{"formula": "interstitial H near the interface of SiO₂ with the polar 4H-SiC faces, (0001) and (000-1)", "case": "1.6 Å into the amorphous SiO2 from interface 1, the Si face, (0001), of 4H-SiC against SiO2, bonded to 1 O at charge +1, bonded to 1 Si at charge -1", "xc": "HSE06", "remark": "one site in one model; one charge is only metastable; the H stays a proton, with its electrons on the stack's own atoms; this method missed its lab check", "vertical 0 → +1 trap level referenced to the VBM of 4H-SiC [eV]": 2.56, "reorganisation energy released in charge state +1 after vertical charge transition from 0 [eV]": 0.71, "total mass-weighted displacement, +1/0 [amu^½ Å]": 1.5}